Computed values

When the gas-phase dissociation MoO2Cl2(SMe2)⁺ (rearranged) → MoO2Cl(SMe2) + Cl⁺ is calculated with ωB97M-V//ωB97X-D3(BJ) (remark: not checked against measurements), the dissociation energy at 0 K is 7.93 eV.

We ran ωB97M-V//ωB97X-D3(BJ) on the gas-phase dissociation [(CuBr)2]⁺ → CuBr⁺ + CuBr (remark: not checked against measurements) and found that its dissociation energy at 0 K is 2.83 eV.

When the gas-phase dissociation iPr-amd⁺ (rearranged) → CH3CNCH(CH3)2⁺ + NiPr (parent molecule: the neutral radical of the N,N'-diisopropylacetamidinato ligand) is calculated with ωB97M-V//ωB97X-D3(BJ) (remark: not checked against measurements), the dissociation energy at 0 K is 3.35 eV.

When gas-phase cleavage of the parent ion ScCl3(OH2)⁺ into the fragment ion ScCl2(OH2)⁺ and atomic Cl is calculated with ωB97M-V//ωB97X-D3(BJ) (remark: not checked against measurements), the dissociation energy at 0 K is 1.28 eV.

When gas-phase fragmentation of the ReF5⁻ anion to F⁻ and neutral ReF4 is calculated with ωB97M-V//ωB97X-D3(BJ) (remark: not checked against measurements), the dissociation energy at 0 K is 4.08 eV.

When the gas-phase reaction Sb(SH)⁺ → Sb + SH⁺ is calculated with ωB97M-V//ωB97X-D3(BJ) (remark: not checked against measurements), the dissociation energy at 0 K is 4.92 eV.

We ran ωB97M-V//ωB97X-D3(BJ) on the gas-phase dissociation TaCl4(NSi2H6)⁻ → TaCl3(NSi2H6)⁻ (rearranged) + Cl (remark: not checked against measurements) and found that its dissociation energy at 0 K is 4.26 eV.

We ran ωB97M-V//ωB97X-D3(BJ) on the gas-phase dissociation GeHMe2Cl⁻ → GeHMe2 + Cl⁻ (remark: not checked against measurements; the ion is at best metastable; a dipole-bound anion wouldn't show in this basis) and found that its dissociation energy at 0 K is 0.63 eV.

We ran ωB97M-V//ωB97X-D3(BJ) on the gas-phase dissociation CoOBr⁻ → CoO + Br⁻ (remark: not checked against measurements) and found that its dissociation energy at 0 K is 3.05 eV.

When the gas-phase dissociation SiEt(OMe)2⁺ → SiEt(OMe) + OCH3⁺ (rearranged) is calculated with ωB97M-V//ωB97X-D3(BJ) (remark: not checked against measurements), the dissociation energy at 0 K is 4.61 eV.

We ran ωB97M-V//ωB97X-D3(BJ) on the gas-phase dissociation ZnMe2(NH3)⁺ → ZnMe2 + NH3⁺ (remark: not checked against measurements) and found that its dissociation energy at 0 K is 2.63 eV.

We ran ωB97M-V//ωB97X-D3(BJ) on the gas-phase dissociation SiCl3(Me-amd)⁻ → SiCl2(Me-amd)⁻ (rearranged) + Cl (Me-amd: N,N'-dimethylacetamidinato) (remark: not checked against measurements) and found that its dissociation energy at 0 K is 2.74 eV.

When the gas-phase dissociation TiCp(OH)⁺ → Ti(OH)⁺ + Cp is calculated with ωB97M-V//ωB97X-D3(BJ) (remark: not checked against measurements; unsure, as CCSD(T) disagrees), the dissociation energy at 0 K is 4.80 eV.

When the gas-phase dissociation SnCl2(NHMe2)⁺ → SnCl2⁺ + HNMe2 is calculated with ωB97M-V//ωB97X-D3(BJ) (remark: not checked against measurements), the dissociation energy at 0 K is 2.62 eV.

We ran ωB97M-V//ωB97X-D3(BJ) on the gas-phase dissociation SnCl3(O2CH)⁺ (rearranged) → SnCl3 + O2CH⁺ (rearranged) (remark: not checked against measurements) and found that its dissociation energy at 0 K is 0.57 eV.

We ran ωB97M-V//ωB97X-D3(BJ) on the gas-phase dissociation (SiMe2O)3⁺ → C5H15O3Si3 (SMILES C[Si]1O[Si](C)(C)O[Si](C)(C)O1) + CH3⁺ (parent molecule: hexamethylcyclotrisiloxane) (remark: not checked against measurements) and found that its dissociation energy at 0 K is 4.75 eV.

We ran ωB97M-V//ωB97X-D3(BJ) on the gas-phase dissociation MoCl3(NMe2)⁻ → MoCl2(NMe2) + Cl⁻ (remark: not checked against measurements) and found that its dissociation energy at 0 K is 2.06 eV.

When the gas-phase dissociation IrCp(C2H4)(CO)⁻ → IrCp(C2H4)⁻ + CO is calculated with ωB97M-V//ωB97X-D3(BJ) (remark: not checked against measurements; far from the other functionals; the ion is at best metastable; a dipole-bound anion wouldn't show in this basis), the dissociation energy at 0 K is 1.17 eV.

We ran ωB97M-V//ωB97X-D3(BJ) on gas-phase cleavage of the parent ion SiH2FCl⁺ into the fragment ion SiH2F⁺ and atomic Cl (remark: not checked against measurements) and found that its dissociation energy at 0 K is 1.36 eV.

We ran ωB97M-V//ωB97X-D3(BJ) on the gas-phase dissociation MoF5(SH)⁺ (rearranged) → MoF4(SH) + F⁺ (remark: not checked against measurements) and found that its dissociation energy at 0 K is 10.56 eV.

We ran ωB97M-V//ωB97X-D3(BJ) on removal of one neutral CO fragment from the free InCl3(CO)⁻ ion to leave InCl3⁻ (remark: not checked against measurements; the ion is at best metastable) and found that its dissociation energy at 0 K is -0.11 eV.

When the gas-phase dissociation SiMe(NC4H8)⁻ → SiMe + NC4H8⁻ (ligand: pyrrolidino) is calculated with ωB97M-V//ωB97X-D3(BJ) (remark: not checked against measurements; more diffuse functions might bind the anion more; the ion is at best metastable), the dissociation energy at 0 K is 3.31 eV.

When the gas-phase dissociation SnMe2Et⁻ → SnMeEt⁻ + CH3 is calculated with ωB97M-V//ωB97X-D3(BJ) (remark: not checked against measurements), the dissociation energy at 0 K is 2.51 eV.

When the gas-phase dissociation GaMe2(CF3)⁺ → GaMe(CF3) + CH3⁺ is calculated with ωB97M-V//ωB97X-D3(BJ) (remark: not checked against measurements), the dissociation energy at 0 K is 3.99 eV.